First-principles data

crystal  space group  case  method  remark  result
tetragonal O3PbTi  P4mm  Mg substituting for Ti (MgTi), under the most favourable growth conditions for the dopant, Δμ_Mg = -4.88 eV and Δμ_Ti = -8.05 eV relative to the elemental phases  r2SCAN with HSE06 band edges + a polaron self-interaction correction  not checked against measurements  formation energy with Fermi level at valence band top (charge -1) 2.48 eV
rhombohedral GeTe  -  Ga substituting for Ge (GaGe), under the most favourable growth conditions for the dopant, Δμ_Ga = -0.83 eV and Δμ_Ge = 0 eV relative to the elemental phases  r2SCAN+rVV10 with HSE06 band edges  not checked against measurements  formation energy with Fermi level at valence band top (charge +1) 0.92 eV; formation energy with Fermi level at valence band top (charge -1) 0.78 eV; formation energy with Fermi level in mid gap 0.42 eV
B-O5Ta2  C2/c  Ir substituting for Ta (IrTa), μi = μi(pure element) for every species  DFT-HSE06  a hybrid suits this metal reservoir poorly; not checked against measurements  formation energy with Fermi level at valence band top (charge 0) 9.01 eV; formation energy with Fermi level at valence band top (charge -1) 11.25 eV; formation energy with Fermi level at valence band top (charge -2) 13.98 eV
ceria (CeO2)  -  Al interstitial defect (Al_i), at Δμ(Al) = 0 eV vs. the element  r2SCAN with HSE06 band edges + a polaron self-interaction correction  a lower state may be missing; not checked against measurements  formation energy with Fermi level at valence band top (charge +2) -5.03 eV
HfO4Zr  Cmmm  Ga substituting for Hf (GaHf), under the most favourable growth conditions for the dopant, Δμ_Ga = -3.57 eV and Δμ_Hf = -9.21 eV relative to the elemental phases  r2SCAN with HSE06 band edges  the host itself is unstable; the chemical potentials are unsure; not checked against measurements  formation energy with Fermi level at valence band top (charge +2) 1.53 eV; formation energy with Fermi level at valence band top (charge -1) 2.99 eV; formation energy with Fermi level at valence band top (charge -3) 13.23 eV; formation energy with Fermi level in mid gap 0.34 eV
tetragonal rutile O2Sn  -  Si substituting for O (SiO), under the most favourable growth conditions for the dopant, Δμ_Si = -3.45 eV and Δμ_O = -2.81 eV relative to the elemental phases  r2SCAN with HSE06 band edges  an unsure finite-size correction; not checked against measurements  formation energy with Fermi level at valence band top (charge +6) -7.50 eV; formation energy with Fermi level at valence band top (charge +5) -5.85 eV; formation energy with Fermi level at valence band top (charge +4) -4.66 eV; formation energy with Fermi level in mid gap 1.04 eV
wurtzite CdSe  P63mc  interstitial Si, in the growth that favours it most, with chemical potentials relative to the elements of 0 eV for Si  r2SCAN+rVV10 with HSE06 band edges  a lower state may be missing; not checked against measurements  formation energy with Fermi level at valence band top (charge +2) 0.53 eV; formation energy with Fermi level at valence band top (charge +1) 2.00 eV; formation energy with Fermi level at valence band top (charge 0) 3.34 eV; formation energy with Fermi level in mid gap 2.12 eV
O3W  P2_1/c  B substituting for O (BO), at the 4e position coordinated by 2 W atoms, mean bond length 1.91 Å, optimal growth conditions for incorporation, with B and O chemical potentials of -2.89 and -2.3 eV referenced to the pure elements  r2SCAN with HSE06 band edges  a lower state may be missing; an unsure finite-size correction; not checked against measurements  formation energy with Fermi level at valence band top (charge +5) -11.51 eV; formation energy with Fermi level in mid gap -3.74 eV
zinc-blende CdS  F-43m  As on Cd's site, in the growth that favours it most, with chemical potentials relative to the elements of 0 eV for As and -1.28 eV for Cd  r2SCAN with HSE06 band edges  not checked against measurements  formation energy with Fermi level at valence band top (charge +2) -0.32 eV; formation energy with Fermi level at valence band top (charge +1) 0.01 eV; formation energy with Fermi level in mid gap 1.06 eV
cubic CaF2  -  O substituting for F (OF), under the most favourable growth conditions for the dopant, Δμ_O = -1.1 eV and Δμ_F = -3.7 eV relative to the elemental phases  r2SCAN with HSE06 band edges  not checked against measurements  formation energy with Fermi level at valence band top (charge +2) -1.03 eV; formation energy with Fermi level at valence band top (charge +1) -0.35 eV; formation energy with Fermi level at valence band top (charge 0) 1.71 eV; formation energy with Fermi level at valence band top (charge -1) 5.88 eV; formation energy with Fermi level in mid gap 1.16 eV
monoclinic HfO2  P21/c  interstitial Pd, in the growth that favours it most, with chemical potentials relative to the elements of 0 eV for Pd  r2SCAN with HSE06 band edges  a lower state may be missing; not checked against measurements  formation energy with Fermi level at valence band top (charge +2) -1.69 eV; formation energy with Fermi level at valence band top (charge +1) 1.26 eV; formation energy with Fermi level at valence band top (charge 0) 4.32 eV; formation energy with Fermi level at valence band top (charge -1) 9.39 eV; formation energy with Fermi level at valence band top (charge -2) 14.01 eV; formation energy with Fermi level in mid gap 3.99 eV
monoclinic As2Se3  P2_1/c  P substituting for Se (PSe), at the 4e position coordinated by 2 As atoms, mean bond length 2.41 Å, optimal growth conditions for incorporation, with P and Se chemical potentials of 0 and -0.23 eV referenced to the pure elements  r2SCAN+rVV10 with HSE06 band edges  not checked against measurements  formation energy with Fermi level at valence band top (charge +1) 0.27 eV; formation energy with Fermi level at valence band top (charge 0) 1.13 eV; formation energy with Fermi level at valence band top (charge -1) 2.02 eV; formation energy with Fermi level in mid gap 1.02 eV
4H-CSi  -  In substituting for C (InC), 2b site, 4 Si neighbours, mean distance 1.88 Å, μi = μi(elemental phase)  DFT-HSE06  not checked against measurements  formation energy with Fermi level at valence band top (charge 0) 9.86 eV; formation energy with Fermi level at valence band top (charge -1) 11.90 eV
ferroelectric LiNbO3  R3c  P substituting for O (PO), under the most favourable growth conditions for the dopant, Δμ_P = -0.66 eV and Δμ_O = -3.46 eV relative to the elemental phases  r2SCAN with HSE06 band edges  not checked against measurements  formation energy with Fermi level at valence band top (charge +4) -10.83 eV; formation energy with Fermi level at valence band top (charge +3) -7.83 eV; formation energy with Fermi level at valence band top (charge +1) 0.35 eV; formation energy with Fermi level at valence band top (charge 0) 4.46 eV; formation energy with Fermi level at valence band top (charge -1) 8.09 eV
wurtzite ZnO  P63mc  Mg on Zn's site, in the growth that favours it most, with chemical potentials relative to the elements of -2.66 eV for Mg and 0 eV for Zn  r2SCAN with HSE06 band edges  not checked against measurements  formation energy with Fermi level at valence band top (charge 0) 0.19 eV; formation energy with Fermi level in mid gap 0.19 eV
cubic O3SrTi  Pm-3m  In substituting for Ti (InTi), under the most favourable growth conditions for the dopant, Δμ_In = -3.1 eV and Δμ_Ti = -8.87 eV relative to the elemental phases  r2SCAN with HSE06 band edges  not checked against measurements  formation energy with Fermi level at valence band top (charge -1) 2.14 eV; formation energy with Fermi level in mid gap 0.48 eV
hafnon (HfO4Si)  -  Ru interstitial defect (Ru_i), under the most favourable growth conditions for the dopant, Δμ_Ru = 0 eV relative to the elemental phase  r2SCAN with HSE06 band edges  a lower state may be missing; the defect may not keep this charge in a larger cell; an unsure finite-size correction; not checked against measurements  formation energy with Fermi level at valence band top (charge +6) -2.60 eV; formation energy with Fermi level at valence band top (charge +5) -3.45 eV
2H-Se2W  -  Fe substituting for W (FeW), under the most favourable growth conditions for the dopant, Δμ_Fe = -0.64 eV and Δμ_W = -1.46 eV relative to the elemental phases  r2SCAN+rVV10 with HSE06 band edges  not checked against measurements  formation energy with Fermi level at valence band top (charge +2) 1.74 eV; formation energy with Fermi level at valence band top (charge +1) 1.54 eV; formation energy with Fermi level at valence band top (charge 0) 1.87 eV; formation energy with Fermi level at valence band top (charge -1) 2.64 eV; formation energy with Fermi level at valence band top (charge -2) 3.92 eV; formation energy with Fermi level at valence band top (charge -3) 5.41 eV
beta-Si3N4  P63/m  Re on Si's site, in the growth that favours it most, with chemical potentials relative to the elements of 0 eV for Re and -1.6 eV for Si  r2SCAN with HSE06 band edges  an unsure finite-size correction; not checked against measurements  formation energy with Fermi level at valence band top (charge +3) 1.69 eV; formation energy with Fermi level at valence band top (charge -3) 17.29 eV; formation energy with Fermi level at valence band top (charge -4) 22.09 eV; formation energy with Fermi level at valence band top (charge -5) 27.87 eV
α-Al2O3  R-3c  interstitial Cl, in the growth that favours it most, with chemical potentials relative to the elements of -1.2 eV for Cl  r2SCAN with HSE06 band edges  a lower state may be missing; an unsure finite-size correction; not checked against measurements  formation energy with Fermi level at valence band top (charge +3) 3.27 eV
zinc-blende AlP  F-43m  Sb substituting for Al (SbAl), under the most favourable growth conditions for the dopant, Δμ_Sb = 0 eV and Δμ_Al = -1.49 eV relative to the elemental phases  r2SCAN with HSE06 band edges  not checked against measurements  formation energy with Fermi level at valence band top (charge +2) -0.88 eV; formation energy with Fermi level at valence band top (charge +1) 0.33 eV; formation energy with Fermi level at valence band top (charge 0) 2.06 eV; formation energy with Fermi level at valence band top (charge -1) 4.55 eV; formation energy with Fermi level at valence band top (charge -2) 7.48 eV; formation energy with Fermi level in mid gap 1.40 eV
2H-S2W  -  Zr substituting for W (ZrW), under the most favourable growth conditions for the dopant, Δμ_Zr = -2.75 eV and Δμ_W = -0.09 eV relative to the elemental phases  r2SCAN+rVV10 with HSE06 band edges  not checked against measurements  formation energy with Fermi level at valence band top (charge 0) 1.61 eV; formation energy with Fermi level at valence band top (charge -1) 1.96 eV; formation energy with Fermi level at valence band top (charge -2) 2.76 eV; formation energy with Fermi level in mid gap 1.17 eV
alpha-AlF3  R-3c  Mo on Al's site, in the growth that favours it most, with chemical potentials relative to the elements of 0 eV for Mo and -5.07 eV for Al  r2SCAN with HSE06 band edges  an unsure finite-size correction; not checked against measurements  formation energy with Fermi level at valence band top (charge +3) -7.27 eV; formation energy with Fermi level at valence band top (charge +2) -6.47 eV
Al7GaN8  Cm  Na substituting for Ga (NaGa), ordered alloy, at the chemical-potential limit that minimizes the defect formation energy, μ_Na = -0.15 eV and μ_Ga = -0.27 eV referenced to the elements  r2SCAN with HSE06 band edges  not checked against measurements  formation energy with Fermi level at valence band top (charge -2) 9.05 eV; formation energy with Fermi level in mid gap 3.82 eV
C  Fd-3m  interstitial Au, in the growth that favours it most, with chemical potentials relative to the elements of 0 eV for Au  r2SCAN with HSE06 band edges  a lower state may be missing; not converged with the cell's size; the guest may have taken a host atom's site; not checked against measurements  formation energy with Fermi level at valence band top (charge +1) 20.92 eV; formation energy with Fermi level at valence band top (charge -1) 27.62 eV; formation energy with Fermi level in mid gap 23.57 eV
zinc-blende GeSi  F-43m  Na substituting for Ge (NaGe), under the most favourable growth conditions for the dopant, Δμ_Na = -0.42 eV and Δμ_Ge = 0 eV relative to the elemental phases  r2SCAN with HSE06 band edges + a hydrogenic model with r2SCAN's band mass  not converged with the cell's size; not checked against measurements  formation energy with Fermi level at valence band top (charge 0) 4.97 eV
ordered inverse spinel O4SnZn2  P4_122  Sb substituting for Sn (SbSn), under the most favourable growth conditions for the dopant, Δμ_Sb = -0.35 eV and Δμ_Sn = -1.36 eV relative to the elemental phases  r2SCAN with HSE06 band edges + a hydrogenic model with r2SCAN's band mass  not checked against measurements  formation energy with Fermi level at valence band top (charge 0) 0.47 eV
anatase O2Ti  -  Cl substituting for O (ClO), under the most favourable growth conditions for the dopant, Δμ_Cl = -1.9 eV and Δμ_O = -3.99 eV relative to the elemental phases  r2SCAN with HSE06 band edges  not converged with the cell's size; not checked against measurements  formation energy with Fermi level at valence band top (charge +1) -1.84 eV; formation energy with Fermi level in mid gap -0.02 eV
ZnInGaO4  R3m  Au on Zn's site, in the growth that favours it most, with chemical potentials relative to the elements of 0 eV for Au and -2.18 eV for Zn  r2SCAN with HSE06 band edges  not checked against measurements  formation energy with Fermi level at valence band top (charge +2) 0.07 eV; formation energy with Fermi level at valence band top (charge +1) 0.75 eV; formation energy with Fermi level at valence band top (charge 0) 2.79 eV; formation energy with Fermi level at valence band top (charge -1) 5.22 eV; formation energy with Fermi level in mid gap 2.26 eV
wurtzite AlN  P6_3mc  Ti interstitial defect (Ti_i), μi = μi(pure element) for every species  DFT-HSE06  a lower state may be missing; a hybrid suits this metal reservoir poorly; not checked against measurements  formation energy with Fermi level at valence band top (charge 0) 8.36 eV
In3AlAs4  P-43m  Ti on Al's site, an ordered alloy, in the growth that favours it most, with chemical potentials relative to the elements of -1.46 eV for Ti and -0.49 eV for Al  r2SCAN+rVV10 with HSE06 band edges  not checked against measurements  formation energy with Fermi level at valence band top (charge +1) 0.75 eV; formation energy with Fermi level at valence band top (charge 0) 1.55 eV; formation energy with Fermi level at valence band top (charge -1) 2.88 eV; formation energy with Fermi level in mid gap 1.27 eV
rhombohedral MoS2  -  Ti interstitial defect (Ti_i), under the most favourable growth conditions for the dopant, Δμ_Ti = -1.96 eV relative to the elemental phase  r2SCAN+rVV10 with HSE06 band edges  a lower state may be missing; not checked against measurements  formation energy with Fermi level at valence band top (charge +2) 0.52 eV; formation energy with Fermi level at valence band top (charge +1) 1.60 eV; formation energy with Fermi level at valence band top (charge 0) 2.83 eV; formation energy with Fermi level in mid gap 1.95 eV